Calculated properties

formula  case  theory  remark  result
cyclo[CCHCHCHCH]* → CHCHCHCHC* on Ni(111)  -  rev-vdW-DF2  this method missed its lab check  activation energy from the adsorbed reactant 0.58 eV
Ti(CH$_3$)Cl$_2$(ads) → TiCl$_2$(ads) + CH$_3$(ads) on γ-TiAl(110) with Al termination  -  rev-vdW-DF2  this method missed its lab check; the saddle has no imaginary mode on a rigid slab; the saddle is mainly another motion than the bond's breaking  activation energy from the adsorbed reactant 0.67 eV
loss of one O atom from adsorbed HCO to the Rh(111) surface, leaving CH* and O*, at a carbon precoverage of 4.0 atoms per nm²  lateral cell area: 1.01 nm²  optB88-vdW//rev-vdW-DF2  the same calculation in rev-vdW-DF2 missed its lab check on clean surfaces' barriers; the layer rearranges into a higher form than its reference, and a lower one may exist  activation energy from the adsorbed reactant 1.57 eV; E$_a$ of the reverse step, with the products adsorbed apart as the reference 1.54 eV; ΔE$_{TS}$ relative to the clean surface (gas-phase reference for both) 0.46 eV
the reaction O2* → 2 O* on Ir(111) precovered with 1.9 CH2CHCH2 per nm²  1.03 nm² cell  r2SCAN+rVV10//rev-vdW-DF2  the same calculation in rev-vdW-DF2 missed its lab check on clean surfaces' barriers  activation energy from the adsorbed reactant 0.17 eV; E$_a$ of the reverse step, with the products adsorbed apart as the reference 2.52 eV; ΔE$_{TS}$ relative to the clean surface (gas-phase reference for both) -0.22 eV
reaction Ru(chd)(CO)3* → Ru(chd)(CO)2* + CO* on Ru(0001)  chd: 1,3-cyclohexadiene  rev-vdW-DF2  this method missed its lab check  activation energy from the adsorbed reactant 0.20 eV; transition-state energy referenced to the vapor-phase reactant -3.53 eV
dissociation of adsorbed SiH$_2$Br$_2$ into SiH$_2$Br* and Br* on Si-terminated NbSi$_2$(10$\bar{1}$2)  -  RPBE//rev-vdW-DF2  it probably has a faster way to split  activation energy from the adsorbed reactant 0.13 eV; transition-state energy referenced to the vapor-phase reactant 0.05 eV
reaction CpH* → (Cp)* + H* on Mo/N-terminated β-Mo2N(001)  -  rev-vdW-DF2  this method missed its lab check  activation energy from the adsorbed reactant 1.14 eV; transition-state energy referenced to the vapor-phase reactant -1.58 eV
reaction Mo(PhEt)2* → Mo(cyclo[C(CHCH3)CHCHCHCHCH])(PhEt)* + H* on Mo(110) precovered with 4.6 NH per nm²  1.75 nm² cell, PhEt: ethylbenzene  rev-vdW-DF2  this method missed its lab check on clean surfaces' barriers  activation energy from the adsorbed reactant 0.18 eV; ΔE$_{TS}$ relative to the clean surface (gas-phase reference for both) 0.83 eV